Computed values

compound  symmetry  method  remark  result  measured
Lu<sub>2</sub>Ru<sub>2</sub>O<sub>7</sub>  Fd-3m  r²SCAN  the magnetic order is undecided  largest site-resolved magnetic moment 1.18 μ_B; μ_0M_s 0.00 T  -
CaNiV2O5  C2221  r²SCAN+U  -  largest site-resolved magnetic moment 1.67 μ_B; μ_0M_s 0.00 T; energetic preference for ferromagnetism over the lowest-lying alternative ordering -4.2 meV per magnetic atom  -
CuCo<sub>3</sub>S<sub>4</sub>  I-42m  r²SCAN  -  largest site-resolved magnetic moment 2.15 μ_B; μ_0M_s 0.17 T; spin polarization ratio at the Fermi energy (absolute value) 82 %; energetic preference for ferromagnetism over the lowest-lying alternative ordering -99.7 meV per magnetic atom  -
Sr<sub>2</sub>MnOsO<sub>6</sub>  I4/m  r²SCAN  -  largest site-resolved magnetic moment 3.13 μ_B; μ_0M_s 0.00 T; spin polarization ratio at the Fermi energy (absolute value) 0.0 %; energetic preference for ferromagnetism over the lowest-lying alternative ordering -155.7 meV per magnetic atom  -
CaFe<sub>2</sub>N<sub>3</sub>  Cmc2<sub>1</sub>  r²SCAN  -  largest site-resolved magnetic moment 2.83 μ_B; μ_0M_s 0.00 T; spin polarization ratio at the Fermi energy (absolute value) 0.0 %; energetic preference for ferromagnetism over the lowest-lying alternative ordering -329.2 meV per magnetic atom  -
MgCo<sub>2</sub>NiC  P4/mmm  r²SCAN  -  largest site-resolved magnetic moment 1.35 μ_B; μ_0M_s 0.00 T; spin polarization ratio at the Fermi energy (absolute value) 0.0 %; energetic preference for ferromagnetism over the lowest-lying alternative ordering -27 meV per magnetic atom  -
LiCrVF<sub>6</sub>  P-31c  r²SCAN  -  largest site-resolved magnetic moment 2.52 μ_B; μ_0M_s 0.72 T; energetic preference for ferromagnetism over the lowest-lying alternative ordering 9 meV per magnetic atom  -
BeMnCl<sub>4</sub>  Cmcm  r²SCAN+rVV10  -  largest site-resolved magnetic moment 4.40 μ_B; μ_0M_s 0.00 T; energetic preference for ferromagnetism over the lowest-lying alternative ordering -5 meV per magnetic atom  -
Ta<sub>2</sub>Fe<sub>3</sub>Co  P6<sub>3</sub>/mmc  r²SCAN  -  largest site-resolved magnetic moment 2.48 μ_B; μ_0M_s 1.19 T; spin polarization ratio at the Fermi energy (absolute value) 3 %; energetic preference for ferromagnetism over the lowest-lying alternative ordering 9 meV per magnetic atom  -
Fe<sub>3</sub>Co<sub>5</sub>C  R3m  r²SCAN  -  largest site-resolved magnetic moment 2.59 μ_B; μ_0M_s 1.95 T; spin polarization ratio at the Fermi energy (absolute value) 43 %; energetic preference for ferromagnetism over the lowest-lying alternative ordering 101.9 meV per magnetic atom  -
Mg2FeRuO6  R3  r²SCAN+U  -  largest site-resolved magnetic moment 3.85 μ_B; μ_0M_s 0.23 T; energetic preference for ferromagnetism over the lowest-lying alternative ordering -183 meV per magnetic atom  -
LiCr<sub>2</sub>F<sub>6</sub>  P-31c  GGA-PBE  -  largest site-resolved magnetic moment 2.96 μ_B; μ_0M_s 0.80 T; spin polarization ratio at the Fermi energy (absolute value) 100 %; energetic preference for ferromagnetism over the lowest-lying alternative ordering 20.7 meV per magnetic atom  -
CrF<sub>3</sub>  I4<sub>1</sub>32  r²SCAN+U+rVV10  -  largest site-resolved magnetic moment 2.42 μ_B; μ_0M_s 0.49 T; energetic preference for ferromagnetism over the lowest-lying alternative ordering 4 meV per magnetic atom  CrF3 (R-3c): ordered moment = 3 μB (for Cr, 4.2 K)
Ni(OH)F  Pmn2<sub>1</sub>  PBE+U  -  largest site-resolved magnetic moment 1.72 μ_B; μ_0M_s 0.00 T; energetic preference for ferromagnetism over the lowest-lying alternative ordering -15 meV per magnetic atom  -
RuNiLa2O6  P21/c  r²SCAN+U  -  largest site-resolved magnetic moment 1.66 μ_B; μ_0M_s 0.00 T; energetic preference for ferromagnetism over the lowest-lying alternative ordering -13 meV per magnetic atom  -
GdBi<sub>2</sub>O<sub>4</sub>Cl  P4/mmm  r²SCAN  -  largest site-resolved magnetic moment 6.89 μ_B; μ_0M_s 0.00 T; energetic preference for ferromagnetism over the lowest-lying alternative ordering -1 meV per magnetic atom  -